DFT results

According to HSE06, an O vacancy near the SiO2/Si0.75Ge0.25(001) interface, Si0.75Ge0.25 coherently strained to Si (1.8 Å into the amorphous SiO2 from interface 1) (remark: one site in one model; shallow levels aren't counted) has an equilibrium defect charge state across the full band gap of Si0.75Ge0.25 of 0.00 e.

At the HSE06 level, B on Si's site near the interface of HfO2/SiO2 on Si0.75Ge0.25(001) strained to Si (3.1 Å into the Si0.75Ge0.25 from interface 1, the upper (001) face of Si0.75Ge0.25 against SiO2) (remark: one site in one model; shallow levels aren't counted) shows an equilibrium defect charge state across the full band gap of Si0.75Ge0.25 of -1 e.